Calculated properties

Crystal, System, Functional, Remark, Result
otherwise clean Si(001)-2×1, "reaction SiHCl* → SiCl* + H* (decomposition of an adsorbed fragment; the group's H moves to a surface Si atom that is bonded to its site) bridging neighbouring atoms of two dimers in one row (Si and Si), 2.36 nm² cell", rev-vdW-DF2//r²SCAN+rVV10, not checked against measurements, reaction energy into the product at the optimal site identified -0.59 eV
amorphous In-Ga oxide (In:Ga = 1:5), "O atom (bonded to 3 Ga at 1.81 to 1.93 Å) (the lower in coupling of 2 such), defect-free, quenched sample 2", r2SCAN, such values missed their lab check; a learned potential made the glass, ¹⁷O C_Q 3.92 MHz; EFG tensor asymmetry 0.68
gas-phase ion-pair formation e⁻ + RuCpH(CO) → RuCpH⁻ + CO⁺ + e⁻, -, B2GP-PLYP-D3(BJ)//ωB97X-D3(BJ), not checked against measurements; a ground state's spin is unsure; spin-contaminated, reaction threshold energy from thermochemistry at 0 K 15.87 eV
"Zr(OiPr)4 adsorbed on hydroxylated α-Al2O3(0001), with 15.3 bridging OH per nm²", "coverage 0.73 per nm², intact", RPBE-D3//r²SCAN+rVV10, "not checked against measurements; counts from the monomer, though the vapour can be largely dimers", "energy of adsorption, negative when adsorption is favorable -2.02 eV"